Computed values

1. Ru(0001), with a quarter layer of O in hcp hollows (2×2), recoil ejection of Ru from the surface, kick along the outward normal to the Ru atom, which has 9 Ru-Ru bonds to the surface and lies 1.23 Å below the highest atom, 1.01 nm² cell at 0 K: r²SCAN molecular dynamics (remark: not checked against measurements) estimated residual outward kinetic energy of Ru after escape, for a recoil energy of 8.108 eV 0.40 eV, estimated residual outward kinetic energy of Ru after escape, for a recoil energy of 10.72 eV 3.00 eV